First-principles data

When undoped OsSi2 (orthorhombic, Cmce) is measured, the band gap is 1.4 eV. A manganese dopant on an osmium site (site 2 of 2) in OsSi2 in Cmce (substitution level 1/8) was studied in HSE06, where its calculated maximum gap around the Fermi energy equals 1.212 eV, its calculated E_gap (HOMO-LUMO) equals 1.212 eV, its total spin moment per cell equals 1 μ_B and its largest single-site spin moment (m_max) equals 1.947 μ_B. A tellurium dopant on a selenium site (site 3 of 4) in In2Cu2Hf3Se8 in P-1 (substitution level 1/16) was studied in HSE06, where its calculated maximum gap around the Fermi energy equals 0.928 eV and its calculated E_gap (HOMO-LUMO) equals 0.928 eV. Ba5CrN5 in C2/m was studied in HSE06, where its calculated maximum gap around the Fermi energy equals 0.683 eV and its calculated E_gap (HOMO-LUMO) equals 0.454 eV. Within PBEsol, a neutral oxygen monovacancy (site 1 of 3) in Mg2CdO3 in Cc (36-site supercell) is found to have a calculated maximum gap around the Fermi energy of 1.564 eV and a calculated E_gap (HOMO-LUMO) of 1.564 eV.